Simulation summary

amorphous silicon aluminum oxynitride (Si0.61Al0.39O0.775N0.687) / r2SCAN+rVV10 (remark: a learned potential made the glass) / mass density 2.879 g/cm3 / Young modulus 166.122 GPa / average cation coordination number 4.123 / average bond length 1.757 Å / formation energy E_f -2.090 eV per atom
Zr–Al–B metallic glass (63 at.% Zr, 13 at.% Al and 24 at.% B) / r2SCAN (remark: a learned potential made the glass) / mass density 5.805 g/cm3 / average number of nearest neighbors per atom 11.543 / average bond length 2.930 Å / formation energy E_f -0.255 eV per atom
W–Y metallic glass (53 at.% W and 47 at.% Y) / r2SCAN (remark: a learned potential made the glass; the alloy has partly unmixed; not converged) / thermopower at 300 K 2.5 μV K⁻¹
a-In0.67Si0.15Sn0.1Zn0.08Ox / r2SCAN with HSE06's shift (remark: a learned potential made the glass) / index of refraction (n) for 633 nm light 2.017
amorphous hafnium tellurium oxide (Te/(Hf+Te) = 0.12) / r2SCAN+rVV10 (remark: a learned potential made the glass) / harmonic vibrational heat capacity per unit mass at 100 K 0.121 J/(g K) / harmonic vibrational heat capacity per unit mass at 150 K 0.178 J/(g K) / harmonic vibrational heat capacity per unit mass at 200 K 0.222 J/(g K) / harmonic vibrational heat capacity per unit mass at 250 K 0.255 J/(g K) / harmonic vibrational heat capacity per unit mass at 300 K 0.279 J/(g K) / harmonic vibrational heat capacity per unit mass at 400 K 0.310 J/(g K)
amorphous indium tin oxide (In0.89Sn0.11O1.555) / r2SCAN with HSE06's shift (remark: a learned potential made the glass) / index of refraction (n) for 633 nm light 2.144
a-Sn0.58Ge0.28In0.14Ox / r2SCAN+rVV10 (remark: a learned potential made the glass; this method failed its lab check; its conductivities tend to be low) / thermal conductivity (Allen-Feldman, 600 K) 0.821 W m⁻¹ K⁻¹
amorphous aluminum calcium oxynitride (Al0.71Ca0.29O0.75N0.404) / r2SCAN+rVV10 (remark: a learned potential made the glass) / mass density 2.982 g/cm3 / Young modulus 124.008 GPa / average cation coordination number 4.560 / average bond length 2.044 Å / formation energy E_f -2.537 eV per atom
a-Ge–As–Te–Se (24 at.% Ge, 31 at.% As, 8 at.% Te and 37 at.% Se) / r2SCAN+rVV10 (remark: a learned potential made the glass; this method failed its lab check; its conductivities tend to be low) / thermal conductivity at 300 K from Allen-Feldman theory 0.150 W m⁻¹ K⁻¹ / 300 K thermal diffusivity 0.109 mm²/s
a-Ge–Sb–Se–S (30 at.% Ge, 21 at.% Sb, 26 at.% Se and 23 at.% S) / r2SCAN+rVV10 (remark: a learned potential made the glass; this method failed its lab check; its conductivities tend to be low) / thermal conductivity (Allen-Feldman, 100 K) 0.157 W m⁻¹ K⁻¹ / thermal conductivity (Allen-Feldman, 150 K) 0.168 W m⁻¹ K⁻¹ / thermal conductivity (Allen-Feldman, 200 K) 0.173 W m⁻¹ K⁻¹ / thermal conductivity (Allen-Feldman, 250 K) 0.176 W m⁻¹ K⁻¹ / thermal conductivity (Allen-Feldman, 400 K) 0.179 W m⁻¹ K⁻¹ / thermal conductivity (Allen-Feldman, 500 K) 0.180 W m⁻¹ K⁻¹
amorphous Ta2O5, H on O's site / HSE06 (remark: this method missed its lab check; a learned potential made the glass; only 3 of 6 sites gave a value) / standard deviation over sites of the vertical charge transition level above the VBM, charge -1 to 0 0.82 eV
a-In0.36Zn0.35Ge0.29Ox / r2SCAN with HSE06's shift (remark: a learned potential made the glass) / index of refraction (n) for 633 nm light 1.985
a-Ta0.44Ge0.4Hf0.16Ox / r2SCAN with HSE06's shift (remark: a learned potential made the glass) / calculated optical band gap Eg from the Tauc plot 5.029 eV / index of refraction (n) for 633 nm light 1.925
a-Ta0.59Bi0.41Ox / r2SCAN+rVV10 (remark: a learned potential made the glass; this method failed its lab check; its conductivities tend to be low) / thermal conductivity (Allen-Feldman, 600 K) 0.698 W m⁻¹ K⁻¹
a-Ge–As–Te (30 at.% Ge, 32 at.% As and 38 at.% Te) / r2SCAN+rVV10 (remark: a learned potential made the glass) / mass density 5.271 g/cm3 / Young modulus 27.204 GPa / average number of nearest neighbors per atom 2.937 / average bond length 2.589 Å / formation energy E_f 0.081 eV per atom
a-Hf22.2Si6.9Zr5.5O57.5N7.8 / r2SCAN (remark: a learned potential made the glass) / low-frequency dielectric constant 16.818
a-Si0.55Sr0.24Na0.21Ox / r2SCAN+rVV10 (remark: a learned potential made the glass) / average Na Born effective charge Z* 1.08 e / average O Born effective charge Z* -1.69 e / average Si Born effective charge Z* 2.99 e / average Sr Born effective charge Z* 2.39 e
amorphous silicon boron magnesium oxynitride (Si0.65B0.25Mg0.1O0.562N0.809) / r2SCAN with HSE06's shift (remark: a learned potential made the glass) / calculated optical band gap Eg from the Tauc plot 4.931 eV / index of refraction (n) for 633 nm light 1.804
amorphous Hf50Al26Zr15La9 oxynitride with 31% N / r2SCAN+rVV10 (remark: a learned potential made the glass) / average Al Born effective charge Z* 2.92 e / average Hf Born effective charge Z* 4.72 e / average La Born effective charge Z* 4.24 e / average N Born effective charge Z* -3.03 e / average O Born effective charge Z* -2.52 e / average Zr Born effective charge Z* 4.92 e
a-Hf0.58La0.42Ox / r2SCAN+rVV10 (remark: a learned potential made the glass) / mass density 8.027 g/cm3 / Young modulus 108.536 GPa / average cation coordination number 6.628 / average bond length 2.285 Å / formation energy E_f -3.764 eV per atom
a-Mo–W–B (41 at.% Mo, 19 at.% W and 40 at.% B) / r2SCAN (remark: a learned potential made the glass; this method failed its lab check) / κe + κL at 600 K 10.4 W m⁻¹ K⁻¹
a-TiZrOx (Ti:Zr = 61:39) / r2SCAN+rVV10 (remark: a learned potential made the glass) / harmonic vibrational heat capacity per unit mass at 100 K 0.207 J/(g K) / harmonic vibrational heat capacity per unit mass at 150 K 0.336 J/(g K) / harmonic vibrational heat capacity per unit mass at 200 K 0.438 J/(g K) / harmonic vibrational heat capacity per unit mass at 250 K 0.514 J/(g K) / harmonic vibrational heat capacity per unit mass at 300 K 0.570 J/(g K) / harmonic vibrational heat capacity per unit mass at 400 K 0.642 J/(g K)
a-Si0.59P0.25Al0.16Ox / r2SCAN+rVV10 (remark: a learned potential made the glass) / average Al Born effective charge Z* 2.75 e / average O Born effective charge Z* -1.56 e / average P Born effective charge Z* 3.42 e / average Si Born effective charge Z* 3.25 e
a-Mg0.48Al0.27Si0.15Ti0.1Ox / HSE06 (remark: a learned potential made the glass) / calculated Eg (with band tails) 4.896 eV